[r2SCAN on HSE06 geometries] N2OSi2 [Cmc21], Sn_Si, charge -1, spin 1/2, about C1 symmetry, nucleus: Si with 1 O at 1.61 Å and 3 N at 1.66 to 1.75 Å, 3.07 Å from the atom with the most spin (remark: this charge is never the stable one; the isotropic part lacks core polarization): ²⁹Si a_iso = 5.26 MHz, anisotropic ²⁹Si hyperfine constant b (A∥ = a + 2b) = -1.44 MHz